Computed values

AgIr2Cu21 (#10) / PET-MAD-S 1.6 (machine-learned potential) / formation energy per atom: 0.06 eV atom⁻¹
Nb4AlC3 (P63/mmc), Fe substituting for Al, 25% Fe / r2SCAN / near-Fermi-level density of states (DOS, window half-width ≈ 0.4 eV): 0.359 states/eV per atom / degree of spin polarisation around EF: -3.81 % / net magnetic moment of the simulation cell (spin only): 2.667 Bohr magnetons / highest spin magnetic moment among all atomic sites: 2.954 Bohr magnetons
dimagnesium tricarbide (Mg2C3) (#12), Mg-site Ca, 1 in 24 / PBEsol (remark: doubtful: the cell isn't fully relaxed) / ΔE_sub: -0.68 eV
ZrTi3O8 (#115), neutral vacant Ti site (site 1 of 2), 48-atom cell / HSE06 / calculated E_LUMO − E_HOMO: 0.775 eV / net magnetic moment of the simulation cell (spin only): 4 Bohr magnetons / highest spin magnetic moment among all atomic sites: 0.825 Bohr magnetons
Co4Pd (R-3m), (10-11) surface, 6.6 Å film / optPBE-vdW / net magnetization: 1.46 Bohr magnetons per atom
1T-titanium disulphide (#164), Ti-site Sb, 1 in 9 / MS0 (remark: doubtful: it includes the strain energy of another functional's geometry) / ΔE_sub: 4.17 eV
Ag2PdCoF6 (P-1) / PBEsol / lowest Γ-point phonon frequency excluding acoustic modes (imaginary reported as negative): 65.95 1/cm
RbScGeCl6 (#149) / PET-OMat-S+D3(BJ) (machine-learned potential) / shear modulus (VRH average): 5.13 GPa / modulus of elasticity (Hill average): 13.96 GPa / C11: 33.57 GPa / C12: 23.84 GPa / C13: 12.71 GPa / C33: 13.30 GPa
Ti6Ir7Al16 (#225), Al-site Cd (13-fold site), 1 in 16 / r2SCAN (remark: doubtful) / near-Fermi-level density of states (DOS, window half-width ≈ 0.4 eV): 0.557 states/eV per atom
Cd2HgSeTe2 (C2), neutral Hg-on-Te antisite, 24-atom cell, from the pure elements / HSE06 (remark: doubtful: it includes the strain energy of another functional's geometry) / E_form: 1.81 eV
Ba2MgP2 (#72), P-site O, 1 in 12 / LDA (remark: doubtful: it includes the strain energy of another functional's geometry) / ΔE_sub: -2.10 eV
WRh (#51), (100) slab, 13.2 Å film / r2SCAN / E_vac − EF: 4.79 eV
Cs3PdH5 (#127), neutral vacant H site (6-fold site), 36-atom cell / HSE06 / calculated widest gap in the density of states around EF: 2.634 eV / calculated E_LUMO − E_HOMO: 0.449 eV / net magnetic moment of the simulation cell (spin only): 1 Bohr magnetons / highest spin magnetic moment among all atomic sites: 0.025 Bohr magnetons
tetragonal BaO2 (I4/mmm), (100) surface, 15.1 Å film / HSE06 / average nearest-neighbor distance ⟨dNN⟩: 1.865 Å / slab thickness between the outermost nuclei: 13.27 Å / minimum distance between any two atoms: 1.466 Å
Sc4CS3 (#139) / SevenNet-l3i5 (machine-learned potential) / formation energy per atom: -1.63 eV atom⁻¹
NiCu, (001) film, about 8 Å thick ({10-11} on the underlying hexagonal axes) / PBEsol / near-Fermi-level density of states (DOS, window half-width ≈ 0.2 eV): 1.225 states/eV per atom / degree of spin polarisation around EF: -41.55 % / highest spin magnetic moment among all atomic sites: 0.302 Bohr magnetons